TASK gives interstitial H near the interface of Al2O3 on As-terminated In0.5Ga0.5As(001) (1.6 Å inside In₀.₅Ga₀.₅As from interface 2 between its bottom As-terminated (001) surface and Al₂O₃, bound to 1 As in the +1 charge state and 1 As in the -1 state) (remark: one site in one model; shallow levels aren't counted) a stable charge state at the VBM of In₀.₅Ga₀.₅As of 1 e and a lowest-energy charge state with the Fermi level at the In₀.₅Ga₀.₅As CBM of -1 e.